Formula, Space group, System, Method, Remark, Length of the most stretched Rh–Rh bond at 12% tensile strain [Å], Length of the most stretched Rh–Rh bond at 15% tensile strain [Å], Length of the most stretched Rh–Rh bond at 18% tensile strain [Å], Length of the most stretched Rh–Rh bond at 21% tensile strain [Å], Length of the most stretched Rh–Rh bond at 24% tensile strain [Å], Length of the most stretched Rh–Rh bond at 27% tensile strain [Å]
cubic Rh, Fm-3m, "uniaxial strain εzz, z ⊥ (100), εxx = εyy = εxy = 0", r2SCAN, "run without spin, though a magnetic state lies lower at the highest stress; past the first instability in r2SCAN", 2.853, 2.896, 2.939, 2.983, 3.027, 3.071